Relaxed structures from a DFT study of these cases:
- a 2-atom Pt cluster on hydroxylated monoclinic HfO2(-111), with 2.3 terminal OH and 2.3 bridging OH per nm²
- a single Pt adatom on hydroxylated monoclinic HfO2(-111), with 2.3 terminal OH and 2.3 bridging OH per nm²
- a 3-atom Pt cluster on hydroxylated monoclinic HfO2(-111), with 2.3 terminal OH and 2.3 bridging OH per nm²
- a 4-atom Pt cluster on hydroxylated monoclinic HfO2(-111), with 2.3 terminal OH and 2.3 bridging OH per nm²
- a 5-atom Pt cluster on hydroxylated monoclinic HfO2(-111), with 2.3 terminal OH and 2.3 bridging OH per nm²
- a 6-atom Pt cluster on hydroxylated monoclinic HfO2(-111), with 2.3 terminal OH and 2.3 bridging OH per nm²

They can include metastable forms and reference structures, such as a clean host or a free molecule. Learned potentials proposed many of the starting structures, and made any amorphous part.

A slab (H12Hf36O78Pt2), relaxed in r2SCAN+rVV10 with the first 45 atoms held:
128
Lattice="11.8704 0 0 -4.9449 11.0328 0 0 0 29.8" pbc="T T F"
H 5.752 0.768 2.002
H 0.146 4.445 2.002
H 6.412 8.123 2.002
O 6.536 0.736 2.554
O 0.931 4.414 2.554
O 7.197 8.091 2.554
H 7.313 2.318 2.788
H 1.708 5.995 2.788
H -3.897 9.673 2.788
O 7.826 3.063 3.194
O 2.221 6.74 3.194
O -3.384 10.418 3.194
O 10.59 0.437 3.717
O 4.985 4.115 3.717
O -0.62 7.792 3.717
O 4.18 0.523 3.891
O -1.425 4.201 3.891
O 4.84 7.878 3.891
O 1.743 1.993 4.308
Hf 9.5 2.306 4.263
O 8.008 5.67 4.308
Hf 3.895 5.984 4.263
O 2.403 9.348 4.308
Hf -1.71 9.662 4.263
Hf 6.26 0.164 4.484
O 8.253 0.694 4.527
Hf 3.756 2.563 4.467
Hf 0.655 3.842 4.484
O 2.648 4.372 4.527
Hf -1.849 6.241 4.467
Hf 6.92 7.519 4.484
O -2.957 8.05 4.527
Hf 4.416 9.918 4.467
Hf 0.508 0.409 4.787
Hf 6.773 4.087 4.787
Hf 1.168 7.764 4.787
O 5.818 2.115 5.187
O 0.212 5.793 5.187
O 6.478 9.47 5.187
O -0.556 2.245 5.378
O 5.71 5.923 5.378
O 0.105 9.6 5.378
O 8.502 3.201 5.728
O 2.897 6.879 5.728
O -2.708 10.556 5.728
O 3.696 2.756 6.432
O -1.918 6.451 6.436
O 4.383 10.133 6.437
O 6.613 0.148 6.808
O 0.995 3.832 6.772
O 7.287 7.526 6.808
O 0.198 0.288 6.946
O 6.476 3.981 6.941
O 0.852 7.652 6.932
Hf 5.467 1.985 7.333
Hf -0.119 5.656 7.284
Hf 6.166 9.339 7.304
Hf -0.27 2.279 7.539
Hf 5.999 5.963 7.543
O 4.226 0.403 7.612
O -1.388 4.087 7.617
O 4.894 7.768 7.588
Hf 0.385 9.624 7.563
O 9.626 1.663 7.687
Hf 8.515 3.493 7.738
O 4.036 5.368 7.66
Hf 2.912 7.164 7.73
O -1.603 9.04 7.684
Hf -2.69 10.87 7.766
Hf 8.36 0.095 7.977
Hf 2.762 3.812 7.968
Hf -2.853 7.485 8.016
O 1.737 1.814 8.332
O 2.466 9.133 8.301
O 8.029 5.47 8.361
O 7.249 1.952 8.506
O 1.625 5.644 8.475
O -3.969 9.339 8.584
O -1.084 6.662 8.839
O 4.53 3.043 8.854
O 5.192 10.272 8.893
O -0.337 2.53 9.582
O 6.011 6.296 9.589
O 0.396 9.738 9.59
O 8.757 3.507 9.912
O 3.232 7.167 9.901
O -2.322 10.981 9.93
O 2.398 3.696 10.016
O -3.213 7.347 10.129
O 3.049 10.976 10.075
Hf 2.163 8.952 10.433
O 5.489 1.326 10.501
Hf 1.409 1.745 10.495
Hf 7.731 5.344 10.487
Hf 7.5 1.901 10.71
O -0.041 5.02 10.729
Hf 1.967 5.576 10.807
Hf -1.115 6.843 10.793
Hf -3.55 9.389 10.836
Hf 5.137 10.564 10.842
O 0.192 0.126 10.885
Hf 4.47 3.234 10.889
Hf -1.323 3.46 11.044
O 6.483 3.756 10.956
O 0.904 7.379 10.956
Hf 5.011 7.146 11.067
O 6.367 8.767 11.078
Hf -0.521 10.71 11.159
O 9.513 1.54 11.435
O 4.058 5.27 11.428
O -1.556 8.807 11.381
O 3.943 8.977 11.543
O -2.38 5.316 11.583
O 2.919 2.215 11.832
O 0.257 2.699 12.142
O 6.645 6.256 12.149
O 1.189 9.823 12.076
H 0.817 3.42 12.534
O 1.665 4.977 12.718
H 7.155 6.836 12.722
H 1.616 10.44 12.687
Pt 2.438 0.519 12.808
O 6.986 1.502 12.768
O -3.446 9.719 13.061
Pt 4.939 1.325 13.189
H 2.455 4.844 13.249
H -2.757 9.13 13.392
H 7.603 1.635 13.493

A slab (H12Hf36O78Pt2, net moment 2 μB), relaxed in r2SCAN+rVV10 with the first 45 atoms held:
128
Lattice="11.8704 0 0 -4.9449 11.0328 0 0 0 29.8" pbc="T T F"
H 5.752 0.768 2.002
H 0.146 4.445 2.002
H 6.412 8.123 2.002
O 6.536 0.736 2.554
O 0.931 4.414 2.554
O 7.197 8.091 2.554
H 7.313 2.318 2.788
H 1.708 5.995 2.788
H -3.897 9.673 2.788
O 7.826 3.063 3.194
O 2.221 6.74 3.194
O -3.384 10.418 3.194
O 10.59 0.437 3.717
O 4.985 4.115 3.717
O -0.62 7.792 3.717
O 4.18 0.523 3.891
O -1.425 4.201 3.891
O 4.84 7.878 3.891
O 1.743 1.993 4.308
Hf 9.5 2.306 4.263
O 8.008 5.67 4.308
Hf 3.895 5.984 4.263
O 2.403 9.348 4.308
Hf -1.71 9.662 4.263
Hf 6.26 0.164 4.484
O 8.253 0.694 4.527
Hf 3.756 2.563 4.467
Hf 0.655 3.842 4.484
O 2.648 4.372 4.527
Hf -1.849 6.241 4.467
Hf 6.92 7.519 4.484
O -2.957 8.05 4.527
Hf 4.416 9.918 4.467
Hf 0.508 0.409 4.787
Hf 6.773 4.087 4.787
Hf 1.168 7.764 4.787
O 5.818 2.115 5.187
O 0.212 5.793 5.187
O 6.478 9.47 5.187
O -0.556 2.245 5.378
O 5.71 5.923 5.378
O 0.105 9.6 5.378
O 8.502 3.201 5.728
O 2.897 6.879 5.728
O -2.708 10.556 5.728
O 3.688 2.746 6.433
O -1.909 6.449 6.433
O 4.368 10.124 6.433
O 6.612 0.145 6.782
O 0.998 3.82 6.783
O 7.279 7.515 6.801
O 0.204 0.299 6.935
O 6.469 3.972 6.939
O 0.861 7.652 6.935
Hf 5.485 1.977 7.299
Hf -0.12 5.651 7.292
Hf 6.159 9.34 7.302
Hf -0.276 2.272 7.543
Hf 6 5.955 7.545
Hf 0.4 9.623 7.548
O 4.237 0.406 7.641
O -1.389 4.086 7.627
O 4.895 7.768 7.62
O 9.613 1.679 7.674
O 4.023 5.355 7.658
Hf 2.913 7.167 7.741
O -1.579 9.044 7.693
Hf 8.502 3.487 7.755
Hf -2.685 10.863 7.761
Hf 8.353 0.112 7.982
Hf 2.752 3.8 7.971
Hf -2.849 7.481 7.997
O 8.034 5.468 8.349
O 2.456 9.142 8.327
O 1.748 1.793 8.36
O 7.213 1.936 8.519
O 1.629 5.635 8.485
O -3.948 9.342 8.521
O 4.55 3.017 8.845
O -1.065 6.674 8.837
O 5.202 10.365 8.843
O -0.302 2.515 9.584
O 5.971 6.179 9.578
O 0.413 9.807 9.585
O 8.758 3.505 9.925
O 3.212 7.183 9.91
O 2.413 3.673 10.04
O -2.35 10.984 10.02
O -3.208 7.319 10.083
O 3.06 10.992 10.079
Hf 1.414 1.714 10.523
Hf 7.728 5.354 10.502
Hf 2.168 8.989 10.487
O -0.022 5.032 10.713
O 6.27 8.742 10.7
O 5.464 1.385 10.824
Hf 7.53 1.894 10.814
Hf 4.49 3.277 10.811
Hf 1.968 5.593 10.802
Hf -1.119 6.847 10.798
Hf -3.61 9.298 10.835
Hf 5.149 10.564 10.803
O 0.221 0.102 10.98
Hf -1.307 3.458 11.038
O 6.49 3.761 11.015
Hf 5.021 7.154 11.037
O 0.904 7.415 10.99
Hf -0.546 10.667 11.109
O -1.542 8.834 11.323
O 9.617 1.557 11.394
O 4.044 5.262 11.419
O -2.356 5.313 11.571
O 3.954 9 11.566
O 3.08 2.051 11.81
O 0.336 2.713 12.121
O 6.686 6.389 12.096
O 1.184 9.977 12.091
H 0.87 3.46 12.51
H 7.206 7.125 12.513
H 1.649 10.735 12.534
O 7.286 1.296 12.734
O 1.667 4.979 12.716
O 7.938 8.711 12.725
Pt 3.139 0.722 13.284
H 8.076 1.275 13.28
H 2.45 4.918 13.269
H -3.231 8.879 13.38
Pt -1.477 9.95 14.695

A slab (H12Hf36O78Pt2), relaxed in r2SCAN+rVV10 with the first 45 atoms held:
128
Lattice="11.8704 0 0 -4.9449 11.0328 0 0 0 29.8" pbc="T T F"
H 5.752 0.768 2.002
H 0.146 4.445 2.002
H 6.412 8.123 2.002
O 6.536 0.736 2.554
O 0.931 4.414 2.554
O 7.197 8.091 2.554
H 7.313 2.318 2.788
H 1.708 5.995 2.788
H -3.897 9.673 2.788
O 7.826 3.063 3.194
O 2.221 6.74 3.194
O -3.384 10.418 3.194
O 10.59 0.437 3.717
O 4.985 4.115 3.717
O -0.62 7.792 3.717
O 4.18 0.523 3.891
O -1.425 4.201 3.891
O 4.84 7.878 3.891
O 1.743 1.993 4.308
Hf 9.5 2.306 4.263
O 8.008 5.67 4.308
Hf 3.895 5.984 4.263
O 2.403 9.348 4.308
Hf -1.71 9.662 4.263
Hf 6.26 0.164 4.484
O 8.253 0.694 4.527
Hf 3.756 2.563 4.467
Hf 0.655 3.842 4.484
O 2.648 4.372 4.527
Hf -1.849 6.241 4.467
Hf 6.92 7.519 4.484
O -2.957 8.05 4.527
Hf 4.416 9.918 4.467
Hf 0.508 0.409 4.787
Hf 6.773 4.087 4.787
Hf 1.168 7.764 4.787
O 5.818 2.115 5.187
O 0.212 5.793 5.187
O 6.478 9.47 5.187
O -0.556 2.245 5.378
O 5.71 5.923 5.378
O 0.105 9.6 5.378
O 8.502 3.201 5.728
O 2.897 6.879 5.728
O -2.708 10.556 5.728
O 3.695 2.774 6.434
O -1.893 6.456 6.435
O 4.357 10.118 6.43
O 6.604 0.153 6.778
O 1.017 3.844 6.805
O 7.279 7.498 6.789
O 0.206 0.298 6.941
O 6.464 3.977 6.934
O 0.86 7.653 6.943
Hf 5.488 1.974 7.289
Hf -0.112 5.663 7.298
Hf 6.146 9.335 7.301
Hf -0.265 2.282 7.549
Hf 0.391 9.635 7.55
O 4.211 0.409 7.606
O -1.375 4.088 7.593
Hf 5.996 5.946 7.551
O 4.897 7.762 7.598
O 9.637 1.683 7.681
Hf 8.516 3.493 7.745
O 4.013 5.366 7.692
O -1.587 9.024 7.71
Hf 2.921 7.209 7.752
Hf -2.705 10.84 7.758
Hf 8.358 0.126 7.968
Hf 2.761 3.797 7.995
Hf -2.859 7.458 7.991
O 8.05 5.465 8.336
O 2.417 9.172 8.337
O 1.764 1.787 8.355
O 7.232 1.965 8.485
O 1.647 5.667 8.541
O -3.996 9.29 8.525
O 4.534 2.985 8.841
O -1.091 6.609 8.869
O 5.201 10.35 8.851
O -0.27 2.578 9.587
O 5.996 6.129 9.589
O 0.391 9.944 9.575
O 8.825 3.516 9.916
O 3.303 7.317 9.915
O -2.44 10.865 9.926
O 8.028 0.02 10.036
O 2.394 3.658 10.091
O -3.209 7.319 10.091
Hf 1.47 1.68 10.507
Hf 7.763 5.319 10.491
Hf 2.118 9.1 10.534
O 5.589 1.374 10.745
Hf 2.046 5.692 10.729
O 0.869 7.501 10.749
Hf 7.58 1.928 10.809
Hf 4.485 3.175 10.802
Hf -1.11 6.895 10.824
Hf -3.671 9.254 10.809
Hf 5.147 10.635 10.825
O 0.074 5.088 10.904
O 6.132 8.741 10.851
O 0.227 0.082 10.98
O 6.508 3.75 10.998
Hf -0.63 10.822 11.034
Hf -1.239 3.483 11.066
Hf 5.042 7.021 11.117
O 4.033 5.151 11.318
O 9.658 1.601 11.423
O -1.577 8.91 11.387
O 3.245 1.645 11.572
O -2.317 5.317 11.564
O 3.765 9.451 11.832
O 0.397 2.629 12.115
O 6.761 6.315 12.107
O 0.997 10.066 12.125
H 7.249 7.074 12.524
H 1.536 10.802 12.526
O 7.292 1.302 12.72
O 7.965 8.659 12.736
H 0.842 3.127 12.835
Pt 3.261 7.851 12.963
H 8.086 1.214 13.255
Pt 1.64 6.093 13.328
H -3.104 8.625 13.265
O 1.408 4.311 14.027
H 1.441 4.306 14.99

A slab (H12Hf36O78Pt2), relaxed in PBEsol with the first 45 atoms held:
128
Lattice="11.8704 0 0 -4.9449 11.0328 0 0 0 29.8" pbc="T T F"
H 5.752 0.768 2.002
H 0.146 4.445 2.002
H 6.412 8.123 2.002
O 6.536 0.736 2.554
O 0.931 4.414 2.554
O 7.197 8.091 2.554
H 7.313 2.318 2.788
H 1.708 5.995 2.788
H -3.897 9.673 2.788
O 7.826 3.063 3.194
O 2.221 6.74 3.194
O -3.384 10.418 3.194
O 10.59 0.437 3.717
O 4.985 4.115 3.717
O -0.62 7.792 3.717
O 4.18 0.523 3.891
O -1.425 4.201 3.891
O 4.84 7.878 3.891
O 1.743 1.993 4.308
Hf 9.5 2.306 4.263
O 8.008 5.67 4.308
Hf 3.895 5.984 4.263
O 2.403 9.348 4.308
Hf -1.71 9.662 4.263
Hf 6.26 0.164 4.484
O 8.253 0.694 4.527
Hf 3.756 2.563 4.467
Hf 0.655 3.842 4.484
O 2.648 4.372 4.527
Hf -1.849 6.241 4.467
Hf 6.92 7.519 4.484
O -2.957 8.05 4.527
Hf 4.416 9.918 4.467
Hf 0.508 0.409 4.787
Hf 6.773 4.087 4.787
Hf 1.168 7.764 4.787
O 5.818 2.115 5.187
O 0.212 5.793 5.187
O 6.478 9.47 5.187
O -0.556 2.245 5.378
O 5.71 5.923 5.378
O 0.105 9.6 5.378
O 8.502 3.201 5.728
O 2.897 6.879 5.728
O -2.708 10.556 5.728
O 3.708 2.791 6.429
O -1.912 6.466 6.437
O 4.373 10.131 6.432
O 6.613 0.151 6.78
O 1.008 3.83 6.795
O 7.291 7.514 6.808
O 0.215 0.294 6.946
O 6.477 3.987 6.938
O 0.867 7.662 6.941
Hf 5.488 1.978 7.283
Hf -0.142 5.667 7.317
Hf 6.166 9.322 7.288
Hf -0.26 2.284 7.541
Hf 6.006 5.974 7.545
Hf 0.391 9.641 7.547
O 4.21 0.421 7.571
O -1.392 4.076 7.579
O 4.882 7.771 7.571
O 9.633 1.669 7.686
Hf 8.509 3.489 7.746
O 4.036 5.371 7.693
Hf 2.904 7.184 7.747
O -1.584 9.045 7.714
Hf -2.701 10.848 7.752
Hf 8.363 0.12 7.971
Hf 2.76 3.814 7.974
Hf -2.816 7.464 8.052
O 2.421 9.166 8.345
O 1.787 1.802 8.351
O 8.022 5.472 8.373
O 7.226 1.945 8.492
O 1.65 5.637 8.496
O -3.981 9.309 8.558
O 4.545 3.003 8.841
O -1.103 6.615 8.86
O 5.195 10.286 8.861
O -0.268 2.544 9.562
O 6.002 6.313 9.59
O 0.383 10.012 9.564
O 8.811 3.48 9.885
O 3.259 7.208 9.901
O -2.375 10.894 9.935
O 8.045 0.014 10.065
O 2.44 3.702 10.078
O -3.167 7.364 10.183
Hf 1.484 1.706 10.481
Hf 7.753 5.349 10.489
Hf 2.118 9.072 10.475
O 0.024 5.008 10.675
Hf 1.974 5.654 10.742
O 0.903 7.479 10.669
O 5.613 1.468 10.768
Hf 7.611 1.946 10.78
Hf 4.491 3.264 10.795
Hf -3.62 9.357 10.811
Hf 5.139 10.584 10.805
O 0.216 0.144 10.875
Hf -1.253 3.444 11.046
O 6.506 3.802 10.961
Hf -1.093 6.78 10.969
O 6.302 8.791 11.022
Hf 5.003 7.16 11.068
Hf -0.55 10.933 11.057
O 9.671 1.56 11.427
O 9.498 5.193 11.533
O 4.014 5.288 11.458
O -1.516 9.026 11.464
O 3.91 9.026 11.54
O 3.279 1.726 11.553
O 0.445 2.697 12.096
O 6.678 6.303 12.127
O 1.113 10.121 12.059
H 0.933 3.451 12.528
H 1.654 10.886 12.47
O 7.318 1.301 12.702
H 7.267 6.86 12.674
O 1.636 5.136 12.815
O -3.48 9.54 12.866
H 8.125 1.255 13.24
Pt -1.748 8.141 13.224
Pt 0.088 6.564 13.3
H 2.449 5.164 13.351
H -4.169 9.718 13.523

A slab (H12Hf36O78Pt2), relaxed in rev-vdW-DF2 with the first 45 atoms held:
128
Lattice="11.8704 0 0 -4.9449 11.0328 0 0 0 29.8" pbc="T T F"
H 5.752 0.768 2.002
H 0.146 4.445 2.002
H 6.412 8.123 2.002
O 6.536 0.736 2.554
O 0.931 4.414 2.554
O 7.197 8.091 2.554
H 7.313 2.318 2.788
H 1.708 5.995 2.788
H -3.897 9.673 2.788
O 7.826 3.063 3.194
O 2.221 6.74 3.194
O -3.384 10.418 3.194
O 10.59 0.437 3.717
O 4.985 4.115 3.717
O -0.62 7.792 3.717
O 4.18 0.523 3.891
O -1.425 4.201 3.891
O 4.84 7.878 3.891
O 1.743 1.993 4.308
Hf 9.5 2.306 4.263
O 8.008 5.67 4.308
Hf 3.895 5.984 4.263
O 2.403 9.348 4.308
Hf -1.71 9.662 4.263
Hf 6.26 0.164 4.484
O 8.253 0.694 4.527
Hf 3.756 2.563 4.467
Hf 0.655 3.842 4.484
O 2.648 4.372 4.527
Hf -1.849 6.241 4.467
Hf 6.92 7.519 4.484
O -2.957 8.05 4.527
Hf 4.416 9.918 4.467
Hf 0.508 0.409 4.787
Hf 6.773 4.087 4.787
Hf 1.168 7.764 4.787
O 5.818 2.115 5.187
O 0.212 5.793 5.187
O 6.478 9.47 5.187
O -0.556 2.245 5.378
O 5.71 5.923 5.378
O 0.105 9.6 5.378
O 8.502 3.201 5.728
O 2.897 6.879 5.728
O -2.708 10.556 5.728
O 3.702 2.787 6.443
O 4.367 10.129 6.447
O -1.916 6.463 6.454
O 6.616 0.145 6.796
O 1.012 3.83 6.809
O 7.296 7.513 6.826
O 0.21 0.288 6.967
O 6.473 3.983 6.956
O 0.863 7.657 6.961
Hf 5.491 1.98 7.304
Hf -0.141 5.67 7.341
Hf 6.165 9.325 7.31
O 4.211 0.419 7.601
Hf -0.262 2.282 7.567
O -1.394 4.075 7.603
Hf 6.006 5.97 7.572
O 4.88 7.768 7.594
Hf 0.388 9.637 7.577
O 9.633 1.659 7.706
O 4.033 5.362 7.708
O -1.588 9.035 7.727
Hf 8.507 3.481 7.767
Hf 2.904 7.177 7.765
Hf -2.702 10.843 7.77
Hf 8.358 0.108 8.005
Hf 2.757 3.803 8.002
Hf -2.816 7.45 8.085
O 1.788 1.797 8.379
O 8.023 5.465 8.406
O 2.419 9.158 8.382
O 7.223 1.938 8.524
O 1.643 5.631 8.539
O -3.986 9.303 8.6
O 4.549 2.999 8.881
O -1.097 6.606 8.911
O 5.186 10.267 8.904
O -0.268 2.552 9.6
O 5.997 6.306 9.633
O 0.37 9.981 9.614
O 8.817 3.471 9.923
O 3.264 7.201 9.938
O -2.364 10.892 9.968
O 8.036 0.004 10.121
O 2.437 3.687 10.126
O -3.172 7.352 10.234
Hf 1.487 1.699 10.525
Hf 7.754 5.342 10.539
Hf 2.12 9.055 10.525
O 5.611 1.442 10.8
O 0.026 5.002 10.759
Hf 1.98 5.638 10.803
O 0.906 7.464 10.771
O 0.204 0.144 10.88
Hf 7.608 1.937 10.853
Hf 4.493 3.249 10.85
Hf -3.62 9.353 10.856
Hf 5.133 10.574 10.862
O 6.504 3.792 11.012
Hf -1.1 6.782 11.045
Hf -1.257 3.434 11.106
Hf 5.003 7.148 11.133
O 6.305 8.781 11.088
Hf -0.561 10.917 11.122
O 9.671 1.547 11.494
O 4.019 5.272 11.518
O -1.515 8.992 11.509
O 3.276 1.711 11.631
O 9.488 5.18 11.612
O 3.9 9.009 11.623
O 1.101 10.085 12.142
O 0.439 2.662 12.172
O 6.681 6.286 12.2
H 0.931 3.383 12.637
H 1.631 10.814 12.587
O 7.301 1.374 12.799
H 7.264 6.808 12.785
O 1.646 5.2 12.896
O -3.459 9.7 12.897
Pt -1.804 8.183 13.325
H 8.078 1.365 13.379
H 2.447 5.239 13.448
Pt 0.013 6.575 13.433
H -4.138 9.963 13.535

A slab (H12Hf36O78Pt2, net moment 2 μB), relaxed in PBEsol with the first 45 atoms held:
128
Lattice="11.8704 0 0 -4.9449 11.0328 0 0 0 29.8" pbc="T T F"
H 5.752 0.768 2.002
H 0.146 4.445 2.002
H 6.412 8.123 2.002
O 6.536 0.736 2.554
O 0.931 4.414 2.554
O 7.197 8.091 2.554
H 7.313 2.318 2.788
H 1.708 5.995 2.788
H -3.897 9.673 2.788
O 7.826 3.063 3.194
O 2.221 6.74 3.194
O -3.384 10.418 3.194
O 10.59 0.437 3.717
O 4.985 4.115 3.717
O -0.62 7.792 3.717
O 4.18 0.523 3.891
O -1.425 4.201 3.891
O 4.84 7.878 3.891
O 1.743 1.993 4.308
Hf 9.5 2.306 4.263
O 8.008 5.67 4.308
Hf 3.895 5.984 4.263
O 2.403 9.348 4.308
Hf -1.71 9.662 4.263
Hf 6.26 0.164 4.484
O 8.253 0.694 4.527
Hf 3.756 2.563 4.467
Hf 0.655 3.842 4.484
O 2.648 4.372 4.527
Hf -1.849 6.241 4.467
Hf 6.92 7.519 4.484
O -2.957 8.05 4.527
Hf 4.416 9.918 4.467
Hf 0.508 0.409 4.787
Hf 6.773 4.087 4.787
Hf 1.168 7.764 4.787
O 5.818 2.115 5.187
O 0.212 5.793 5.187
O 6.478 9.47 5.187
O -0.556 2.245 5.378
O 5.71 5.923 5.378
O 0.105 9.6 5.378
O 8.502 3.201 5.728
O 2.897 6.879 5.728
O -2.708 10.556 5.728
O 3.69 2.751 6.433
O -1.908 6.454 6.433
O 4.37 10.129 6.431
O 6.611 0.15 6.782
O 0.998 3.825 6.783
O 7.279 7.519 6.801
O 0.208 0.301 6.932
O 6.473 3.973 6.936
O 0.865 7.653 6.933
Hf 5.482 1.974 7.292
Hf -0.122 5.648 7.285
Hf 6.158 9.338 7.295
Hf -0.273 2.277 7.542
Hf 6.004 5.959 7.543
Hf 0.403 9.627 7.547
O 4.233 0.407 7.631
O -1.393 4.087 7.62
O 4.892 7.768 7.609
O 9.614 1.685 7.683
O 4.025 5.358 7.664
Hf 2.909 7.168 7.743
O -1.578 9.049 7.699
Hf 8.497 3.489 7.757
Hf -2.69 10.866 7.764
Hf 8.354 0.117 7.982
Hf 2.755 3.804 7.973
Hf -2.847 7.489 8
O 2.452 9.145 8.326
O 1.74 1.798 8.364
O 8.028 5.471 8.352
O 7.21 1.936 8.522
O 1.629 5.633 8.488
O -3.949 9.344 8.523
O 4.551 3.013 8.842
O -1.065 6.673 8.83
O 5.201 10.364 8.834
O -0.306 2.523 9.583
O 5.97 6.195 9.575
O 0.413 9.818 9.581
O 8.75 3.508 9.926
O 3.209 7.187 9.91
O 2.42 3.675 10.039
O -2.35 10.994 10.021
O -3.203 7.328 10.078
O 3.063 10.999 10.071
Hf 1.404 1.719 10.53
Hf 7.724 5.364 10.505
Hf 2.163 8.994 10.488
O -0.021 5.043 10.716
O 6.271 8.755 10.698
O 5.453 1.399 10.844
Hf 7.53 1.901 10.801
Hf 4.49 3.283 10.807
Hf 1.971 5.601 10.79
Hf -1.122 6.847 10.79
Hf -3.605 9.311 10.832
Hf 5.143 10.563 10.793
O 0.213 0.108 10.979
Hf -1.304 3.464 11.041
O 6.487 3.768 11.021
Hf 5.027 7.161 11.04
O 0.903 7.419 10.997
Hf -0.538 10.657 11.123
O -1.54 8.837 11.323
O 9.609 1.565 11.394
O 4.04 5.271 11.425
O -2.354 5.319 11.561
O 3.954 9.006 11.556
O 3.073 2.078 11.833
O 0.34 2.74 12.111
O 6.697 6.416 12.085
O 1.197 10 12.083
H 0.892 3.529 12.477
H 7.229 7.195 12.484
H 1.683 10.809 12.49
O 7.294 1.218 12.707
O 1.661 4.916 12.69
O 7.932 8.655 12.702
Pt 3.058 0.719 13.248
H 8.117 1.171 13.221
H 2.466 4.823 13.225
H -3.242 8.845 13.386
Pt -1.676 9.956 14.694

A slab (H12Hf36O78Pt2, net moment 2 μB), relaxed in rev-vdW-DF2 with the first 45 atoms held:
128
Lattice="11.8704 0 0 -4.9449 11.0328 0 0 0 29.8" pbc="T T F"
H 5.752 0.768 2.002
H 0.146 4.445 2.002
H 6.412 8.123 2.002
O 6.536 0.736 2.554
O 0.931 4.414 2.554
O 7.197 8.091 2.554
H 7.313 2.318 2.788
H 1.708 5.995 2.788
H -3.897 9.673 2.788
O 7.826 3.063 3.194
O 2.221 6.74 3.194
O -3.384 10.418 3.194
O 10.59 0.437 3.717
O 4.985 4.115 3.717
O -0.62 7.792 3.717
O 4.18 0.523 3.891
O -1.425 4.201 3.891
O 4.84 7.878 3.891
O 1.743 1.993 4.308
Hf 9.5 2.306 4.263
O 8.008 5.67 4.308
Hf 3.895 5.984 4.263
O 2.403 9.348 4.308
Hf -1.71 9.662 4.263
Hf 6.26 0.164 4.484
O 8.253 0.694 4.527
Hf 3.756 2.563 4.467
Hf 0.655 3.842 4.484
O 2.648 4.372 4.527
Hf -1.849 6.241 4.467
Hf 6.92 7.519 4.484
O -2.957 8.05 4.527
Hf 4.416 9.918 4.467
Hf 0.508 0.409 4.787
Hf 6.773 4.087 4.787
Hf 1.168 7.764 4.787
O 5.818 2.115 5.187
O 0.212 5.793 5.187
O 6.478 9.47 5.187
O -0.556 2.245 5.378
O 5.71 5.923 5.378
O 0.105 9.6 5.378
O 8.502 3.201 5.728
O 2.897 6.879 5.728
O -2.708 10.556 5.728
O 3.683 2.745 6.448
O -1.914 6.449 6.448
O 4.364 10.124 6.447
O 6.614 0.146 6.798
O 1.001 3.82 6.8
O 7.282 7.515 6.817
O 0.205 0.296 6.951
O 6.469 3.969 6.955
O 0.861 7.649 6.951
Hf 5.484 1.976 7.314
Hf -0.121 5.65 7.307
Hf 6.158 9.339 7.318
Hf -0.274 2.272 7.57
Hf 6.002 5.954 7.571
O 4.891 7.766 7.643
Hf 0.401 9.622 7.574
O 4.233 0.405 7.667
O 9.612 1.674 7.691
O -1.393 4.084 7.651
O 4.022 5.349 7.674
O -1.581 9.039 7.709
Hf 8.495 3.48 7.775
Hf 2.906 7.16 7.761
Hf -2.692 10.857 7.781
Hf 8.351 0.106 8.015
Hf 2.751 3.793 8.007
Hf -2.85 7.476 8.031
O 1.745 1.79 8.397
O 8.032 5.464 8.384
O 2.453 9.138 8.36
O 1.624 5.627 8.522
O 7.207 1.929 8.556
O -3.954 9.336 8.559
O 4.555 3.012 8.884
O -1.061 6.668 8.875
O 5.205 10.36 8.881
O -0.312 2.505 9.626
O 5.961 6.169 9.619
O 0.403 9.799 9.626
O 3.212 7.175 9.949
O 8.757 3.497 9.964
O 2.413 3.664 10.092
O -3.208 7.312 10.131
O -2.351 10.978 10.064
O 3.058 10.985 10.127
Hf 2.165 8.98 10.536
Hf 1.411 1.705 10.576
Hf 7.726 5.347 10.552
O 6.268 8.732 10.748
O -0.022 5.021 10.762
Hf -1.122 6.835 10.848
O 5.462 1.377 10.88
Hf 7.53 1.887 10.876
Hf 4.488 3.267 10.864
Hf 1.968 5.587 10.865
Hf -3.611 9.291 10.9
Hf 5.144 10.551 10.854
O 0.217 0.095 11.048
Hf -1.31 3.446 11.102
O 6.489 3.755 11.082
Hf 5.018 7.141 11.1
O 0.901 7.409 11.055
Hf -0.548 10.653 11.174
O -1.545 8.823 11.399
O 9.612 1.547 11.463
O 4.039 5.253 11.493
O -2.359 5.302 11.64
O 3.949 8.988 11.634
O 3.079 2.041 11.883
O 0.336 2.706 12.188
O 6.688 6.379 12.162
O 1.186 9.969 12.155
H 0.873 3.466 12.584
H 7.212 7.128 12.586
H 1.66 10.739 12.6
O 7.28 1.277 12.806
O 1.654 4.967 12.79
O 7.927 8.695 12.797
Pt 3.132 0.713 13.366
H 8.076 1.258 13.362
H 2.44 4.91 13.357
H -3.242 8.857 13.471
Pt -1.53 9.952 14.836
